Calculated properties

When MnPS3 (001) with a 4H SiC (0001)A overlayer is calculated with r²SCAN+rVV10, the work of separation per unit area is 1.40 J/m2, the minimum distance across the interface d_min is 1.66 Å and the interface dipole barrier is 0.705 eV.
We ran r²SCAN+rVV10 on NaH (100) with an Al (100) overlayer (remark: this method failed a lab check: work of separation) and found that its work of separation per unit area is 0.401 J/m2.